Computed values

SevenNet-0 (machine-learned potential) run on CaBaSi4 in C2221, biaxially strained by +2.25% in the (010) plane finished: strain-induced change in total energy = 5.184 meV/atom, average in-plane normal stress (+ tensile, − compressive) = 1.534 GPa
PET-OMat-S (machine-learned potential) run on GaInN2 in Cm, uniaxially strained by +1.5% along [001] finished: strain-induced change in total energy = 2.213 meV/atom, stress along the uniaxial loading direction (positive for tension) = 3.483 GPa